DFT results

Formula & Space group & Theory & Cell volume per atom [Å3/atom] \\
\hline
ScGaN2 (scandium gallium nitride) & R-3m & MACE-MPA-0 (machine-learned potential) & 10.6 \\